Simulation summary

formula & symmetry & theory & result \\
\hline
Co2 Y1 Zn4 & No. 139 & r²SCAN + SOC & orbital moment μ$_{L}$ of Zn with magnetisation parallel to [110] -0.002 μB; orbital moment μ$_{L}$ of Zn with magnetisation parallel to [1 $\bar{1}$ 0] 0.000 μB \\
SrMn2P2 & I4/mmm & r²SCAN + SOC & Mn orbital magnetic moment (spin quantization axis along c) 0.008 μB; local orbital moment on Mn for spin quantisation along the a axis 0.008 μB \\
K3 Mn1 Sc3 Te8 & No. 166 & r²SCAN + SOC & Sc orbital magnetic moment (spin quantization axis along c) 0.004 μB; local orbital moment on Sc for spin quantisation along the a axis 0.002 μB \\
C1 Fe1 La1 & No. 12 & r²SCAN + SOC & orbital moment μ$_{L}$ of La with magnetisation parallel to [102] 0.000 μB; orbital moment μ$_{L}$ of Fe with magnetisation parallel to [102] 0.044 μB; orbital moment μ$_{L}$ of C with magnetisation parallel to [102] 0.001 μB; orbital contribution to the La magnetic moment with spins oriented along [−0.13 0 1] -0.004 μB; orbital contribution to the Fe magnetic moment with spins oriented along [−0.13 0 1] 0.054 μB; orbital contribution to the C magnetic moment with spins oriented along [−0.13 0 1] -0.002 μB \\
Al1 Co1 Cu1 Ni1 & No. 216 & r²SCAN + SOC & orbital moment μ$_{L}$ of Al with magnetisation parallel to [1 $\bar{1}$ 1] -0.002 μB; orbital moment μ$_{L}$ of Al with magnetisation parallel to [110] 0.001 μB \\
Al1 Ni1 Pd6 & No. 65 & r²SCAN + SOC & orbital contribution to the Ni magnetic moment with spins oriented along [1 −0.02 0] 0.072 μB \\
F11 Fe1 Sn2 & No. 72 & r²SCAN + SOC & m$_{orb}$(Fe) for M ∥ b 0.011 μB; Fe orbital magnetic moment (spin quantization axis along c) 0.011 μB \\
Co2 Ni4 Zr1 & No. 139 & r²SCAN + SOC & Zr orbital magnetic moment (spin quantization axis along c) -0.008 μB; local orbital moment on Zr for spin quantisation along the a axis -0.009 μB \\